Calculated properties

| crystal | symmetry | system | method | change in total magnetic moment of the cell on adding one B atom [Bohr magnetons] |
|---|---|---|---|---|
| IrSi₆₄ | #166 | Bᵢ center | r²SCAN | 0.00 |